First-principles data

Calculations on hexagonal Mo3NbS8 (space group P-6m2) with PBE+D3(BJ) yield a cell parameter a of 3.185 Å, a unit-cell edge length c of 23.98 Å, a density ρ of 5.021 g/cm^3, a mean NN distance of 2.415 Å, a d_min(S–first shell) of 2.406 Å and a distance from S to its farthest first-shell neighbor of 2.442 Å. With GGA-PBE, we obtain for monoclinic Fe3Mn (space group C2/m) (+1% biaxial strain in the (001) plane) (remark: doubtful) a cell parameter a of 8.377 Å, a b of 2.500 Å, a unit-cell edge length c of 4.341 Å, a density ρ of 8.252 g/cm^3, a mean NN distance of 2.494 Å and a d_min(Fe–first shell) of 2.493 Å.